Formula  Case  Functional  Remark  ⁷¹Ga NMR quadrupolar coupling parameter C_Q [MHz]  Asymmetry η_Q of the quadrupole coupling tensor
InGaZnO4 in the amorphous state  Ga atom (with a share of the trapped electrons; neighbours O at 1.87, 1.90 and 1.93 Å; nearest metal Zn at 2.62 Å; 1.82 Å from the defect) at an O vacancy (charge 0; the missing O was bonded to 1 Ga and 3 Zn; nearest metals Zn at 1.7 Å, Zn at 1.8 Å, Ga at 1.8 Å, Zn at 2.6 Å and In at 3.4 Å)  HSE06 on r²SCAN geometries  such values missed their lab check; a learned potential made the glass  -16.4  0.26